rev-vdW-DF2 run on sulfur replacing one molybdenum atom 4.6 Å beneath the silicon-terminated (10-11) face of hexagonal MoSi2, optimized geometry has S off its nominal site (remark: this method missed its lab check on pure metals) finished: S_Mo defect formation energy with chemical potentials from gas-phase H2S minus H2 for S and the elemental solid for Mo = 3.70 eV
HISS run on Ge on Si's site near the interface of nitrided SiO2 on the polar faces of 4H-SiC, 3.2 Å into the 4H-SiC from interface 1, the Si face, (0001), of 4H-SiC against nitrided SiO2 (remark: one site in one model; shallow levels aren't counted) finished: equilibrium defect charge for any Fermi-level position in the band gap of 4H-SiC = 0.00 e
hybrid DFT (HSE06) run on monoclinic hafnium(IV) oxide in #14, Lu_Hf-S_O complex, ground-state configuration in each charge state (remark: not checked against measurements) finished: shift of the defect formation energy on -1.5% hydrostatic volume change, q = -1, Fermi level pinned at the valence band maximum = 160 meV, shift of the defect formation energy on +1.5% hydrostatic volume change, q = -1, Fermi level pinned at the valence band maximum = -166 meV, formation enthalpy change of the defect in charge state -1 with -2% equibiaxial strain in the (001) plane, Fermi energy at the valence-band edge = 889 meV, formation enthalpy change of the defect in charge state -1 with +2% equibiaxial strain in the (001) plane, Fermi energy at the valence-band edge = -767 meV, change in defect formation energy at -1% strain under uniaxial stress along [100], charge state -1, Fermi level at the VBM = 68 meV, change in defect formation energy at +1% strain under uniaxial stress along [100], charge state -1, Fermi level at the VBM = -77 meV
LAK on r²SCAN geometries run on amorphous In-Ga-Zn oxide (In:Ga:Zn = 2:3:1), O atom (bonded to 2 Ga and 1 Zn; to 3 Ga and 1 Zn without the defect; 3.29 Å from the defect) at interstitial H (charge -1; as H on metal; nearest metals Zn at 1.6 Å, Ga at 1.7 Å, Ga at 3.2 Å, Ga at 3.5 Å and Zn at 3.6 Å) (remark: such values missed their lab check; a learned potential made the glass; usually not the lowest form at this charge; the sign means little, as η is near 1) finished: ¹⁷O quadrupolar coupling constant C_Q = 3.54 MHz